Computed values

CClF3 (Cmc2_1, #36), external pressure of 3 GPa by HSE06+D3 -> calculated band gap 8.82 eV